DFT results

Compound, Space group, System, Functional, Result
Hf2MnAu9, P4/mmm, -, PBEsol, net moment 0.37 μB/atom
La4NiGa3, Pmm2, "Zr_La (9-fold site), 1 of 16 replaced", r2SCAN, substitution energy 0.58 eV